Simulation summary

Compound, Theory, Remark, Calculated E_Tauc [eV], Refractive index at a wavelength of 633 nm
"amorphous SiBON (36.8 at.% Si, 3.2 at.% B, 23.4 at.% O and 36.6 at.% N)", r²SCAN with HSE06's shift, a learned potential made the glass, 4.974, 1.850